First-principles data

wurtzite AlN, O_N–Ge_Al complex, charge -1, spin 1/2, about C1 symmetry, nucleus: Al with 4 N at 1.88 to 1.90 Å, 5.15 Å from the atom with the most spin by DFT-HSE06 (remark: this charge is never the stable one) -> quadrupole coupling constant CQ(²⁷Al) 2.11 MHz, electric field gradient asymmetry parameter 0.36, spin-up minus spin-down electron count in the atom's Voronoi cell 0.007 electrons, Ns↑ − Ns↓ in the atom's PAW sphere 0.002 electrons, p contribution to the site's PAW-sphere spin magnetisation 0.002 electrons, Nd↑ − Nd↓ in the atom's PAW sphere 0.001 electrons
alpha-Al₂O₃, La_Al–C_O complex, charge +1, spin 1/2, about C1 symmetry, nucleus: Al with 6 O at 1.83 to 2.03 Å, 2.53 Å from the atom with the most spin by DFT-HSE06 (remark: this charge is never the stable one; the sign means little, as η is near 1) -> quadrupole coupling constant CQ(²⁷Al) 2.13 MHz, electric field gradient asymmetry parameter 0.97